Computed values

According to SCAN, TaPb₂CGe₂ in P3m1 (at p = 1.5 GPa) has an electronic DOS in a window of about ±0.2 eV centered on the Fermi energy of 0.420 states/eV per atom.

At the GGA-PBE level, Cr₂HfZrN₄ in Cmmm (ε_biax = -4.5% in the (001) plane) shows an electronic DOS in a window of about ±0.2 eV centered on the Fermi energy of 0.338 states/eV per atom, a DOS spin polarization near EF of 6.71 %, a largest atomic spin magnetic moment of 2.556 μB, an energy relative to the unstrained structure of 77.77 meV atom⁻¹ and a ⟨σ∥⟩ (tension positive) of -27.58 GPa.

At the LDA level, ordered W₀.₃₇₅Mo₀.₆₂₅ in Cmm2 shows an electronic DOS in a window of about ±0.2 eV centered on the Fermi energy of 0.608 states/eV per atom.

At the GGA-PBE level, Heusler Co2MnSi in Fm-3m (+6.75% shear strain between [110] and [001]) shows an electronic DOS in a window of about ±0.2 eV centered on the Fermi energy of 0.292 states/eV per atom, a mean Fermi velocity ⟨vF⟩ of 5.337 10⁵ m/s, a DOS spin polarization near EF of 98.86 % and a largest atomic spin magnetic moment of 2.828 μB. Experiment gives unstrained Co2MnSi (L21, Fm-3m) an ordered moment of 3.6 μB (for Mn).

At the r²SCAN level, CdPb₃SeTe₃ in P4/mmm (remark: doubtful) shows an electronic DOS in a window of about ±0.2 eV centered on the Fermi energy of 0.061 states/eV per atom.

According to r²SCAN+rVV10, InAlSe₂Te in Cm has an electronic DOS in a window of about ±0.2 eV centered on the Fermi energy of 0.085 states/eV per atom.

At the BLYP level, HfTiSi2 in P21/m (+1% uniaxial strain along [010]) shows an electronic DOS in a window of about ±0.2 eV centered on the Fermi energy of 0.262 states/eV per atom.

According to LDA, LiNi₃Cu₃Sn in Amm2 (ε_biax = -2.4% in the (100) plane) has an electronic DOS in a window of about ±0.2 eV centered on the Fermi energy of 0.457 states/eV per atom, an energy relative to the unstrained structure of 13.64 meV atom⁻¹ and a ⟨σ∥⟩ (tension positive) of -8.344 GPa.

According to LAK, PdCoOS in R3m (ε_biax = -1% in the (112̄0) plane) (remark: doubtful) has an electronic DOS in a window of about ±0.2 eV centered on the Fermi energy of 0.167 states/eV per atom.

At the rev-vdW-DF2 level, Pt₃PdGe₂Si₂ in Pm (uniaxial [100] strain of +1.6%) shows an electronic DOS in a window of about ±0.2 eV centered on the Fermi energy of 0.255 states/eV per atom.

At the LDA level, CSi5 in P3m1 shows an electronic DOS in a window of about ±0.2 eV centered on the Fermi energy of 0.125 states/eV per atom.

At the GGA-PBE level, CoCu in Cmmm shows an electronic DOS in a window of about ±0.2 eV centered on the Fermi energy of 0.995 states/eV per atom, a mean Fermi velocity ⟨vF⟩ of 3.283 10⁵ m/s, a DOS spin polarization near EF of -67.60 % and a largest atomic spin magnetic moment of 1.740 μB.

At the GGA-PBE level, ordered Si₀.₅Ge₀.₄Sn₀.₁ in R3m (ε_biax = -0.8% in the (0001) plane) shows an electronic DOS in a window of about ±0.2 eV centered on the Fermi energy of 0.093 states/eV per atom, an energy relative to the unstrained structure of 1.588 meV atom⁻¹ and a ⟨σ∥⟩ (tension positive) of -1.263 GPa.

According to SCAN, Al2Pt in P4/mmm has an electronic DOS in a window of about ±0.2 eV centered on the Fermi energy of 0.394 states/eV per atom and a mean Fermi velocity ⟨vF⟩ of 8.501 10⁵ m/s.

At the GGA-PBEsol level, FeCoPd₂ in Fm3̄m shows an electronic DOS in a window of about ±0.2 eV centered on the Fermi energy of 1.570 states/eV per atom, a mean Fermi velocity ⟨vF⟩ of 2.158 10⁵ m/s, a DOS spin polarization near EF of -87.14 % and a largest atomic spin magnetic moment of 3.067 μB.

At the GGA-PBEsol level, cubic SrNbO₃ (ε_biax = -0.75% in the (110) plane) shows an electronic DOS in a window of about ±0.2 eV centered on the Fermi energy of 0.232 states/eV per atom, an energy relative to the unstrained structure of 1.484 meV atom⁻¹ and a ⟨σ∥⟩ (tension positive) of -2.363 GPa.

According to r²SCAN, RhAl₂ in Fm3̄m has an electronic DOS in a window of about ±0.2 eV centered on the Fermi energy of 0.455 states/eV per atom and a mean Fermi velocity ⟨vF⟩ of 8.436 10⁵ m/s.

According to GGA-PBE, HfVSiGe in Pmm2 (ε_biax = +3.6% in the (001) plane) has an electronic DOS in a window of about ±0.2 eV centered on the Fermi energy of 0.495 states/eV per atom, an energy relative to the unstrained structure of 26.66 meV atom⁻¹ and a ⟨σ∥⟩ (tension positive) of 7.541 GPa.

According to GGA-PBE, SnCoH₃ in Cmcm has an electronic DOS in a window of about ±0.2 eV centered on the Fermi energy of 0.487 states/eV per atom.

At the AM05 level, GeSi3C3Sn in P3m1 shows an electronic DOS in a window of about ±0.2 eV centered on the Fermi energy of 0.145 states/eV per atom.

According to LDA, Ta₂ZnSn in Pmmm (ε_biax = +0.8% in the (001) plane) has an electronic DOS in a window of about ±0.2 eV centered on the Fermi energy of 0.553 states/eV per atom.

According to LDA, Ta₃Nb₃CN₂ in P3m1 (ε_biax = -0.75% in the (0001) plane) has an electronic DOS in a window of about ±0.2 eV centered on the Fermi energy of 0.377 states/eV per atom.

At the r²SCAN+rVV10 level, epsilon-FeSi-type NiSi shows an electronic DOS in a window of about ±0.2 eV centered on the Fermi energy of 0.308 states/eV per atom.

According to GGA-PBE, Pt2Ni2GeSi3 in Pm (+1.6% biaxial strain in the (100) plane, other dimensions held) has an electronic DOS in a window of about ±0.2 eV centered on the Fermi energy of 0.373 states/eV per atom and a ⟨σ∥⟩ (tension positive) of 5.108 GPa.